{"compound": "Y2NF3", "space_group": "I-42d", "method": "r²SCAN+U, at the ground state's structure", "estimated depth of Ce³⁺'s 5d level below the conduction band [eV]": 0.42}
{"compound": "MgCd2BeTe4", "space_group": "I-4", "method": "r²SCAN+rVV10", "net magnetic moment [μB per atom]": 0.00}
{"compound": "Ca3V2H4Si2O8", "space_group": "I-42d", "method": "HSE06", "computed least direct gap [eV]": 3.46}
{"compound": "Mg2SeS", "space_group": "Pmmn", "method": "evGW0 from r²SCAN", "least direct gap by evGW0 [eV]": 4.66}